Calculated properties

AlMgZn [Imma] by r²SCAN → volume 17.3 Å³ per atom
Cu2CdPbO2Te2 [Fmm2], at 2 GPa by r²SCAN → density of states within about 0.2 eV of the Fermi level 0.317 states/eV per atom